Computed values

Y2TeS2 (space group C2/c) was studied in r²SCAN+rVV10, where its net spin moment equals 0.0 μ_B/atom. tetragonal Li$_2$PdF$_4$ (space group I4/m) was studied in r²SCAN+rVV10, where its volume per atom equals 12 Å^3/atom. orthorhombic CuPtSbS$_2$ (space group Cmc2$_1$) was studied in r²SCAN, where its ρ$_{calc}$ equals 7.72 g/cm3, its energy above the convex hull of competing phases equals -24 meV atom⁻¹, its cohesive energy (E$_{coh}$) equals 4.06 eV per atom and its electronic DOS g(E$_F$) equals 0.07 per eV per atom. Within r²SCAN, a (0001)-oriented surface of trigonal Mg$_2$HfNb$_6$O$_{11}$ (space group P$\bar{3}$m1) is found to have an E$_{surf}$ of 1.9 J/m^2. Within B3LYP-D3(BJ) saddle energies with OrbMol vibrations in Eyring rates, HF with trifluoroacetic acid, 250 °C, 15000 Pa (remark: the pressure is the additive's, beside 1,000 Pa of HF) is found to have an additive's share of the nitride etching rate of 0.98 and a log10 of the selectivity ratio in favor of nitride of 4.57. Within r²SCAN, monoclinic RuAsSe (space group P2$_1$/c) is found to have a ΔH$_f$ of -0.5 eV per atom. cubic LaTh$_3$CN$_3$ (space group Pm$\bar{3}$m) was studied in r²SCAN, where its net spin moment equals 0.0 μ_B/atom. rhombohedral Tl$_2$Mg$_2$Te$_3$ (space group R$\bar{3}$m) was studied in r²SCAN+rVV10, where its net spin moment equals 0.0 μ_B/atom.